Calculated properties

Formula & System & Functional & Remark & Reaction enthalpy at 298 K [eV] \\
\hline
the reaction Pt(acac)2(g) + 3 HCHO(g) → Pt(s) + 3 C2H4(g) + 7 CO(g) + 4 H2(g) & acac: acetylacetonate & ωB97M-V with measured sublimation enthalpies & this method missed its lab check & 3.39 \\
overall W(s) deposition reaction from WCl₆(g) and 2 NH₃(g), releasing N₂(g) and 6 HCl(g) & - & CCSD(T) with measured sublimation enthalpies & - & 0.81 \\